{"formula": "tetragonal WTiO5", "sg": "I4mm", "xc": "CHGNet 0.3.0 (machine-learned potential)", "lowest zone-center optical phonon frequency (negative if imaginary) [cm^-1]": -78.47}
{"formula": "monoclinic Zr2Hf4CS5", "sg": "Cm", "xc": "MACE-MPA-0 (machine-learned potential)", "remark": "doubtful: this method may have relaxed the cell to another structure than the given one", "lowest zone-center optical phonon frequency (negative if imaginary) [cm^-1]": 48.56}
{"formula": "monoclinic Zn3Cd2Se2Te3", "sg": "Cm", "xc": "SevenNet-l3i5 (machine-learned potential)", "lowest zone-center optical phonon frequency (negative if imaginary) [cm^-1]": 35.30}
{"formula": "RuCuAl12", "sg": "Amm2", "xc": "GGA-PBEsol", "lowest zone-center optical phonon frequency (negative if imaginary) [cm^-1]": -32.70}
{"formula": "rhombohedral InBP2", "sg": "R3m", "xc": "PET-OMat-S (machine-learned potential)", "lowest zone-center optical phonon frequency (negative if imaginary) [cm^-1]": 102.6}
{"formula": "cubic FeSiAs", "sg": "F-43m", "xc": "GGA-PBE", "lowest zone-center optical phonon frequency (negative if imaginary) [cm^-1]": 171.3}
{"formula": "BaZrO3", "sg": "I4/mcm", "case": "-0.5% uniaxial strain along [001]", "xc": "SevenNet-0 (machine-learned potential)", "lowest zone-center optical phonon frequency (negative if imaginary) [cm^-1]": -27.99}
{"formula": "cubic calcium difluoride", "sg": "Fm-3m", "xc": "GGA-PBE", "lowest zone-center optical phonon frequency (negative if imaginary) [cm^-1]": 233.6}
{"formula": "HfS2", "case": "sheet", "xc": "GGA-PBEsol", "lowest zone-center optical phonon frequency (negative if imaginary) [cm^-1]": 152.8}
{"formula": "hexagonal Ti3B2Si", "sg": "P63/mmc", "xc": "PET-OMAD-S (machine-learned potential)", "lowest zone-center optical phonon frequency (negative if imaginary) [cm^-1]": 91.42}
{"formula": "NaTl-type lithium aluminide", "case": "+1% uniaxial strain parallel to [001]", "xc": "PBE+D3(BJ)", "lowest zone-center optical phonon frequency (negative if imaginary) [cm^-1]": 291.1}
{"formula": "rhombohedral In2Ga3Sb5", "sg": "R3m", "xc": "PET-OMAD-S (machine-learned potential)", "lowest zone-center optical phonon frequency (negative if imaginary) [cm^-1]": 26.94}
{"formula": "MoSSe", "case": "2D sheet, biaxial in-plane strain ε = -1.5%", "xc": "GGA-PBEsol", "lowest zone-center optical phonon frequency (negative if imaginary) [cm^-1]": 135.2}
{"formula": "alpha-tin(II) oxide", "sg": "P4/nmm", "xc": "DFT-LDA", "lowest zone-center optical phonon frequency (negative if imaginary) [cm^-1]": 118.2}
{"formula": "rhombohedral TaCo3Li2O8", "sg": "R-3m", "xc": "GGA-PBE", "lowest zone-center optical phonon frequency (negative if imaginary) [cm^-1]": 53.27}
{"formula": "rhombohedral Au2Li7N3", "sg": "R-3m", "xc": "PBE+D3", "lowest zone-center optical phonon frequency (negative if imaginary) [cm^-1]": -210.3}
{"formula": "tetragonal SnHfO4", "sg": "P-4m2", "xc": "GGA-PBEsol", "remark": "doubtful", "lowest zone-center optical phonon frequency (negative if imaginary) [cm^-1]": 37.42}
{"formula": "tetragonal Hg2STe", "sg": "P-4m2", "case": "lattice fixed to that of Cd2STe", "xc": "PET-OMat-S (machine-learned potential)", "lowest zone-center optical phonon frequency (negative if imaginary) [cm^-1]": 14.17}
{"formula": "hexagonal Au2La", "sg": "P6/mmm", "xc": "AM05", "lowest zone-center optical phonon frequency (negative if imaginary) [cm^-1]": 57.77}
{"formula": "monoclinic GaSc4N5", "sg": "C2/m", "xc": "PET-MAD-S 1.6 (machine-learned potential)", "lowest zone-center optical phonon frequency (negative if imaginary) [cm^-1]": 108.7}
{"formula": "rhombohedral Al2PAs", "sg": "R3m", "case": "+2.4% biaxial strain parallel to (0001), zero out-of-plane strain", "xc": "GGA-PBE", "lowest zone-center optical phonon frequency (negative if imaginary) [cm^-1]": 93.67, "average ε∞": 9.029}
{"formula": "trigonal PbZnCu2O4", "sg": "P-3m1", "xc": "SevenNet-l3i5 (machine-learned potential)", "lowest zone-center optical phonon frequency (negative if imaginary) [cm^-1]": 27.60}
{"formula": "orthorhombic CoRu5Si2Ge", "sg": "Amm2", "xc": "PET-OMat-S (machine-learned potential)", "lowest zone-center optical phonon frequency (negative if imaginary) [cm^-1]": 89.72}
{"formula": "tetragonal WMoO5", "sg": "I4mm", "xc": "MACE-MPA-0 (machine-learned potential)", "lowest zone-center optical phonon frequency (negative if imaginary) [cm^-1]": -108.2}
{"formula": "cubic aluminum monophosphide", "case": "biaxially strained by +1.6% in the (001) plane", "xc": "r²SCAN", "lowest zone-center optical phonon frequency (negative if imaginary) [cm^-1]": 428.9}
{"formula": "vacancy-ordered double perovskite cesium hexachlorostannate(IV)", "sg": "Fm-3m", "case": "+2% biaxial strain parallel to (001), zero out-of-plane strain", "xc": "PET-OMAD-S+D3(BJ) (machine-learned potential)", "lowest zone-center optical phonon frequency (negative if imaginary) [cm^-1]": 49.12}
{"formula": "LiAg2Pb", "sg": "Fm-3m", "xc": "GGA-PBE", "lowest zone-center optical phonon frequency (negative if imaginary) [cm^-1]": 72.77}
{"formula": "trigonal Zn6S3Te2Se", "sg": "P31m", "xc": "GGA-PBE", "lowest zone-center optical phonon frequency (negative if imaginary) [cm^-1]": 54.07}
{"formula": "cubic lanthanum cobalt manganese oxide", "sg": "Fm-3m", "xc": "PET-OMat-S (machine-learned potential)", "lowest zone-center optical phonon frequency (negative if imaginary) [cm^-1]": -197.3}
{"formula": "β-disodium disulfide", "case": "biaxially strained by +0.5% in the (0001) plane", "xc": "GGA-PBEsol", "lowest zone-center optical phonon frequency (negative if imaginary) [cm^-1]": 65.19}
{"formula": "orthorhombic titanium monosilicide", "sg": "Cmmm", "case": "+1% biaxial strain parallel to (010), zero out-of-plane strain", "xc": "GGA-PBE", "lowest zone-center optical phonon frequency (negative if imaginary) [cm^-1]": 112.3}
{"formula": "rhombohedral GaInAsSb", "sg": "R3m", "case": "+3.6% biaxial strain parallel to (0001), zero out-of-plane strain", "xc": "MACE-MPA-0 (machine-learned potential)", "lowest zone-center optical phonon frequency (negative if imaginary) [cm^-1]": 49.59}